α-cristobalite SiO2(101) with 4.9 single silanols per nm², band of the O-H stretch of weakly hydrogen-bonded OH bonded to Si (the higher in wavenumber of 2 such; 2 modes per cell) at the reacting site before the step Zr-O-H* + HfCl4 → Zr-O-HfCl3* + HCl (earlier: ZrCl4 binds at O-H and loses Cl as HCl, then H2O replaces the grafted group's Cl with OH, releasing HCl (three times)), 1.6 nm² cell / GGA-PBEsol / average length of the stretching bonds 0.978 Å